DFT results

Hf4AuSnN2 (space group P-6m2), (11-20) surface, 6.5 Å film; DFT (r2SCAN); N(E) within ~0.2 eV of EF: 0.530 states/eV per atom
ErAuSn (space group P63mc), (10-10) surface, 4.0 Å film; DFT-PBEsol (remark: doubtful); N(E) within ~0.2 eV of EF: 3.061 states/eV per atom
Sn₂GaLa₆, (10-10) film, approximately 7 Å thick, indexed in the ordered unit cell, with Sc on the outermost La sites; HSEsol; N(E) within ~0.2 eV of EF: 0.741 states/eV per atom
tetragonal NbTi₂Ge₂ (space group P4/mbm); HSEsol; N(E) within ~0.2 eV of EF: 0.351 states/eV per atom
orthorhombic IrRuO₄ (010) (space group Cmmm), slab thickness = 12.6 Å; DFT (r2SCAN); N(E) within ~0.2 eV of EF: 0.548 states/eV per atom
AuTi, (100) film, roughly 14 Å in thickness, outermost Au sites occupied by Ag; DFT (r2SCAN); N(E) within ~0.2 eV of EF: 0.759 states/eV per atom; spin polarisation in the vicinity of the Fermi level: 19.50 %; maximum spin magnetic moment on a single atom: 1.103 Bohr magnetons
tetragonal Ir₄FeRu₄ (101) (space group I4/mmm), slab thickness = 3.4 Å; DFT (r2SCAN); N(E) within ~0.2 eV of EF: 1.094 states/eV per atom; spin polarisation in the vicinity of the Fermi level: -2.82 %; maximum spin magnetic moment on a single atom: 3.241 Bohr magnetons
lautite (CuAsS) (space group Pnma), (110) surface, slab thickness = 3.6 Å; DFT-PBEsol; N(E) within ~0.2 eV of EF: 0.469 states/eV per atom
Au₂Sr₃Ge₂, (001) film, approximately 14 Å thick, indexed in the ordered unit cell, with Ba on the outermost Sr sites; rev-vdW-DF2; N(E) within ~0.2 eV of EF: 0.895 states/eV per atom
MnPtCuAl (space group F-43m), (110) surface, 6.4 Å film; DFT (r2SCAN); N(E) within ~0.2 eV of EF: 0.355 states/eV per atom; spin polarisation in the vicinity of the Fermi level: -8.76 %; maximum spin magnetic moment on a single atom: 4.277 Bohr magnetons
InRuSc, (10-10) film, approximately 11 Å thick, indexed in the ordered unit cell, with Ge on the outermost In sites; DFT-PBEsol; N(E) within ~0.2 eV of EF: 0.699 states/eV per atom
tetragonal Ca₄Sb₂N (space group I4/mmm); r²SCAN+SOC; N(E) within ~0.2 eV of EF: 0.474 states/eV per atom
monoclinic Hg₂Rb₄O (110) (space group C2/m), slab thickness = 12.4 Å; hybrid DFT (HSE06); N(E) within ~0.2 eV of EF: 0.381 states/eV per atom
monoclinic Mo₂Nb₆Ta (100) (space group C2/m), slab thickness = 9.7 Å; HSEsol; N(E) within ~0.2 eV of EF: 0.715 states/eV per atom
cubic NiSc (110) (space group Pm3̄m), slab thickness = 13.3 Å; DFT (LDA); N(E) within ~0.2 eV of EF: 0.712 states/eV per atom
Zn₂AuPd₆, (010) film, ~11 Å slab cut parallel to {001} of the tetragonal parent structure, with Pt occupying the outermost Pd sites; DFT-PBEsol; N(E) within ~0.2 eV of EF: 0.771 states/eV per atom
hexagonal RhV₂C (112̄0) (space group P6₃/mmc), slab thickness = 5.7 Å; hybrid DFT (HSE06); N(E) within ~0.2 eV of EF: 0.583 states/eV per atom
monoclinic MoW₄Nb (space group C2/m); SG4; N(E) within ~0.2 eV of EF: 0.402 states/eV per atom
Nb4BSi (space group P4/mcc), (101) surface, 3.8 Å film; DFT (r2SCAN); N(E) within ~0.2 eV of EF: 0.718 states/eV per atom
monoclinic AuPtHf₂ (001) (space group P2₁/m), slab thickness = 12.6 Å; DFT (LDA); N(E) within ~0.2 eV of EF: 0.718 states/eV per atom
orthorhombic AlCu₂TeSe₂ (100) (space group Cmc2₁), slab thickness = 5.9 Å; vdW-DF2; N(E) within ~0.2 eV of EF: 0.850 states/eV per atom
tetragonal Ni₅Co₄ (001) (space group I4/mmm), slab thickness = 5.2 Å; DFT (r2SCAN); N(E) within ~0.2 eV of EF: 0.853 states/eV per atom; spin polarisation in the vicinity of the Fermi level: -70.76 %; maximum spin magnetic moment on a single atom: 2.114 Bohr magnetons
hexagonal Ir₂Ti₃Ge₃ (101̄0) (space group P6̄2m), slab thickness = 18.3 Å; DFT-PBEsol; N(E) within ~0.2 eV of EF: 0.785 states/eV per atom
monoclinic Nb₄Ti (space group C2/m); WC; N(E) within ~0.2 eV of EF: 1.498 states/eV per atom
trigonal MnAgSe₂ (112̄0) (space group P3̄m1), slab thickness = 7.5 Å; hybrid DFT (HSE06); N(E) within ~0.2 eV of EF: 0.269 states/eV per atom; spin polarisation in the vicinity of the Fermi level: 99.99 %; maximum spin magnetic moment on a single atom: 4.339 Bohr magnetons
MgEr2 (space group I4/mmm), (001) surface, 6.6 Å film; DFT-PBEsol (remark: doubtful); N(E) within ~0.2 eV of EF: 5.446 states/eV per atom; spin polarisation in the vicinity of the Fermi level: -81.69 %
Rh2Pt (space group I4/mmm), (100) surface, 4.1 Å film; DFT (r2SCAN); N(E) within ~0.2 eV of EF: 1.875 states/eV per atom
Co5NiAl6 (space group P2/m), (100) surface, 18.0 Å film; hybrid DFT (HSE06); N(E) within ~0.2 eV of EF: 0.256 states/eV per atom
NbW8 (space group I4/mmm), (100) surface, 14.3 Å film; DFT-PBEsol; N(E) within ~0.2 eV of EF: 0.750 states/eV per atom
ZnNi₄, (110) film, slab thickness ca. 12 Å, Miller indices {210} in the underlying cubic lattice, Co substitution at the outermost Ni positions; hybrid DFT (HSE06); N(E) within ~0.2 eV of EF: 0.244 states/eV per atom; spin polarisation in the vicinity of the Fermi level: 3.09 %; maximum spin magnetic moment on a single atom: 2.356 Bohr magnetons
InPt₂Gd, (10-10) film, roughly 8 Å in thickness, outermost Gd sites occupied by Y; DFT (r2SCAN) (remark: doubtful); N(E) within ~0.2 eV of EF: 0.484 states/eV per atom
Mn3Ni (space group I4/mmm); AM05 (remark: doubtful: the cell isn't fully relaxed); N(E) within ~0.2 eV of EF: 1.053 states/eV per atom; average Fermi velocity: 3.036 10⁵ m/s; spin polarisation in the vicinity of the Fermi level: 31.97 %; maximum spin magnetic moment on a single atom: 1.019 Bohr magnetons